- LiIrGa2 (Fm-3m), Sn dopant on a Ga site, 1 in 16: vdW-DF-C09 (remark: doubtful: it includes the strain energy of another functional's geometry) ΔE_sub 0.7 eV
- Mg3Cd2BeS3Te3 (Cm): AK13 strong-absorption edge at α = 10 × 10⁴ cm⁻¹ 4.107 eV, reflectance at 589 nm 14.44 %, refractive index at 589 nm 2.226, imaginary part of the refractive index at 589 nm 0.000, refractive index at 193 nm 2.485, imaginary part of the refractive index at 193 nm 1.714
- Sb4TeSe3Br4 (P3m1): MACE-MPA-0+D3(BJ) (machine-learned potential) formation energy per atom -0.5 eV per atom
- MnPt3 (P63/mmc), (0001) surface, 4.5 Å film: r²SCAN γ_surf 1.6 J/m²
- Ba3Nb4O12 (Im-3m), neutral H at an interstitial site, 38-atom cell, from the pure elements: r²SCAN (remark: doubtful) formation energy 1.0 eV
- Y2AgGa9 (P4/mmm), neutral Ga vacancy (site 2 of 4), 24-atom cell: HSE06 DOS within ~0.4 eV of EF 0.318 states/eV per atom
- Mg2HgSe3 (Cc), (010) surface, 12.7 Å film: rev-vdW-DF2 (remark: doubtful: it includes the strain energy of another functional's geometry) γ_surf 0.4 J/m²
- Cs2SnZn2Te4 (C2/m), (010) surface, 6.7 Å film: N12-SX calculated bandgap energy 1.8 eV